Computed values

Si30C10O55H30 supercell representing OSG (SiCOH) with 1 terminal methyl per 3 Si, reaction Si-O + H2S → Si-SH + H-O of one molecule with one Si-O bond, in the product structure for one 1.62 Å bond of the attacked SiO4 unit, selected for low transition-state energy, the leaving O bridging 2 Si at an angle of 122°; r2SCAN+rVV10 (remark: the glass is a bond-switching model); d(Si–O) between the attacked and leaving atoms: 2.89 Å; distance of the molecule's sulfur atom from the attacked silicon atom: 2.11 Å; interatomic distance between the reacting molecule's S and the migrating H: 3.13 Å; separation between the departing oxygen and the hydrogen being transferred: 0.97 Å
borophosphosilicate glass with three B and two P to 14 Si (modelled as Si28B6P4O75), reaction Si-O + CH3OH → Si-OCH3 + H-O of one molecule with one Si-O bond, at one 1.61 Å bond picked as typical, with the attacked Si bonded to 4 O, and the leaving O to 2 Si at an angle of 137° to the bond, with the molecule beside it, before it reacts; r2SCAN+rVV10 (remark: the glass is a bond-switching model); d(Si–O) between the attacked and leaving atoms: 1.62 Å; distance of the molecule's oxygen atom from the attacked silicon atom: 4.58 Å; interatomic distance between the reacting molecule's O and the migrating H: 0.97 Å; separation between the departing oxygen and the hydrogen being transferred: 3.17 Å
organosilicate glass (SiCOH) with CH3/Si = 1 (Si22C22O33H66 model), reaction Si-O + H2S → Si-SH + H-O of one molecule with one Si-O bond, at one 1.65 Å bond picked for a low product, with the attacked Si bonded to 3 O and 1 C, and the leaving O to 2 Si at an angle of 128° to the bond, with the molecule beside it, before it reacts; r2SCAN+rVV10 (remark: the glass is a bond-switching model); d(Si–O) between the attacked and leaving atoms: 1.65 Å; distance of the molecule's sulfur atom from the attacked silicon atom: 4.46 Å; interatomic distance between the reacting molecule's S and the migrating H: 1.34 Å; separation between the departing oxygen and the hydrogen being transferred: 2.78 Å
porous methylated silica glass (SiCOH) containing two CH3 groups per three Si (modeled by Si27C18O45H54), reaction Si-O + H2S → Si-SH + H-O of one molecule with one Si-O bond, before reaction, molecule adjacent to a single bond of length 1.61 Å selected for low TS energy, target Si bound to 4 O, departing O bound to 2 Si with a bond angle of 146°; r2SCAN+rVV10 (remark: the glass is a bond-switching model); d(Si–O) between the attacked and leaving atoms: 1.62 Å; distance of the molecule's sulfur atom from the attacked silicon atom: 4.02 Å; interatomic distance between the reacting molecule's S and the migrating H: 1.34 Å; separation between the departing oxygen and the hydrogen being transferred: 2.97 Å